Calculated properties

compound, symmetry, system, experiment, functional, remark, ionization energy [eV]
CaAs2(100), #98, -, -, r2SCAN, -, 3.61
ilmenite-type NaNbO3(0001), -, -, -, r²SCAN+rVV10, -, 5.58
AgGaSeS(010), #9, -, -, r²SCAN+rVV10, -, 6.03
1T-SiS2(0001), -, -, -, r2SCAN, -, 6.78
Zn2BeO3(100), #44, -, -, r²SCAN+rVV10, -, 6.31
ZrSiO4, I41/amd, (100) surface, -, r²SCAN+rVV10, -, 7.75
Na2HgGeTe4(100), #121, -, -, r2SCAN, -, 5.55
AgZnInTe3(310), #20, -, -, r²SCAN+rVV10, -, 5.33
LiAlSe2(010), #33, -, -, r2SCAN, -, 6.44
TaSbO4(010), #52, -, -, r2SCAN, -, 5.62
SrTb2Se4(100), #62, -, -, r2SCAN, 4f levels left out, 5.07
majindeite (Mg2Mo3O8), -, (11-20) surface plane, -, r²SCAN+U, -, 6.05
10H-SiC, P3m1, (11-20) surface, SiC (phase not stated): ionisation energy 6.46 eV (p-type; sum of electron affinity and band gap), r2SCAN, -, 5.58
Pb2Y2O7(110), #227, -, -, r2SCAN, -, 6.02
SrLaZnRuO6, F-43m, (110) surface, -, r2SCAN, -, 5.87
LiSr2ReN4(10-1), #11, -, -, r²SCAN+rVV10, -, 3.05
SbB3O6(20-1), #5, -, -, r²SCAN+rVV10, -, 7.82
Sr2Zn3(PO4)2(TeO3)2(010), #14, -, -, r2SCAN, -, 6.13
SnPN3(100), #4, -, -, r2SCAN, -, 6.72
Sr6ScAl(BO3)6(11-20), #148, -, -, r2SCAN, -, 3.82
Na2MnGeO4(010), #7, -, -, r²SCAN+U, -, 4.70
BaSn2O5, Pbam, (201) surface, -, r2SCAN, -, 5.87
GdAlO3 perovskite(121), #62, -, -, r2SCAN, -, 6.63
jeppeite (K2Ti6O13), #12, (100) surface plane, -, r2SCAN, -, 6.03